DFT results

BaCu2SiSe2Te2 (C2); DFT-r2SCAN; lowest q = 0 optical phonon frequency ν_opt (minus sign if imaginary): 36.42 1/cm
BiIrZr (F-43m, no. 216); DFT-r2SCAN; lowest q = 0 optical phonon frequency ν_opt (minus sign if imaginary): 147.3 1/cm; mean phonon thermal conductivity κph at a temperature of 300 K: 12.89 W m-1 K-1; lattice thermal conductivity (κxx + κyy + κzz)/3 at 300 K with one isotope per element: 13.04 W m-1 K-1
Ti₅Zn (P-6m2, no. 187); PET-MAD-S 1.6 (machine-learned potential); lowest q = 0 optical phonon frequency ν_opt (minus sign if imaginary): 44.87 1/cm
Ag₂Al₄CuPt (P3m1, no. 156); DFT-HSE06; lowest q = 0 optical phonon frequency ν_opt (minus sign if imaginary): 27.26 1/cm